Calculated properties

Mg2VRh5B2 (magnesium vanadium rhodium boride) (space group P4/mbm), point defect Va_Rh^0 (14-fold site), 40-atom supercell by DFT (PBEsol) (remark: doubtful: a label or description may not fit the structure that was computed) -> density of states within about 0.4 eV of the Fermi level 0.444 states/eV per atom, spin polarisation near the Fermi level 14.57 %, net spin moment of the cell 1.978 μB, largest spin moment on one atom 0.460 μB
LaRhSi3 (space group I4mm), Ga substituting for Si (5-fold site), 16.7% Ga by rev-vdW-DF2 -> density of states within about 0.4 eV of the Fermi level 0.324 states/eV per atom
YCu3Ga2 (space group P63/mmc), Ge substituting for Ga, 1 in 12 by r2SCAN+D3(BJ)-ATM -> substitution energy -0.1 eV
SnGeTe2 (space group Cmcm) by revTPSS (remark: doubtful: it includes the strain energy of another functional's geometry) -> formation energy -0.1 eV per atom